Computed values

formula	symmetry	method	result
BeP2	P41212	r2SCAN	phosphorus 3p occupation number per atom 3.4; centre of gravity of the occupied P 3p states with respect to the top of the valence band -3.31 eV
orthorhombic cadmium titanate (CdTiO3)	#26	r2SCAN	cadmium 4d occupation number per atom 9.9; centre of gravity of the occupied Cd 4d states with respect to the top of the valence band -6.43 eV; titanium 3d occupation number per atom 2.0; centre of gravity of the occupied Ti 3d states with respect to the top of the valence band -3.16 eV; oxygen 2p occupation number per atom 5.0; centre of gravity of the occupied O 2p states with respect to the top of the valence band -2.20 eV
tetragonal strontium lanthanum silicide Sr3LaSi8	#115	r2SCAN	lanthanum 5d occupation number per atom 2.3; lanthanum 5d band centre (filled states only, Fermi level at zero) -2.62 eV; lanthanum 4f occupation number per atom 0.2; lanthanum 4f band centre (filled states only, Fermi level at zero) -1.57 eV; silicon 3p occupation number per atom 3.1; silicon 3p band centre (filled states only, Fermi level at zero) -3.40 eV
monoclinic SnTeS4	#10	r2SCAN+rVV10	sulfur 3p occupation number per atom 4.5; centre of gravity of the occupied S 3p states with respect to the top of the valence band -2.74 eV